F on O's site in amorphous SrTiO3 (mean over sites) was studied in DFT-HSE06 (remark: this method failed its lab check; a learned potential made the glass; the carrier often lies away from the defect), where its acceptor ionization energy (-/0) equals 3.91 eV, its (-/0) thermodynamic transition level below the conduction band edge equals 0.89 eV, its (-/+) thermodynamic transition level above the valence band edge equals 3.94 eV and its (-/+) thermodynamic transition level below the conduction band edge equals 0.87 eV. a-Ta-Ge-Ti-O (cation ratio Ta:Ge:Ti = 66:23:11) was studied in r2SCAN+rVV10 (remark: a learned potential made the glass), where its density (d) equals 6.545 g/cm^3, its Young's modulus E equals 83.513 GPa, its average cation coordination number equals 5.319, its average bond length equals 1.908 Å and its ΔE_f equals -2.773 eV per atom.